First-principles data

amorphous In-Ga mixed oxide with a molar In-to-Ga ratio of 2:1, 48 In atoms, undefected host, quenched structure no. 8 by r2SCAN (remark: not checked against measurements; a learned potential made the glass) -> average initial-state In 1s binding energy shift of the 14 atoms coordinated by 5 O, relative to the average over all In atoms 0.01 eV, average initial-state In 1s binding energy shift of the 30 atoms coordinated by 6 O, relative to the average over all In atoms 0.00 eV, average initial-state In 1s binding energy shift of the 4 atoms coordinated by 7 O, relative to the average over all In atoms -0.03 eV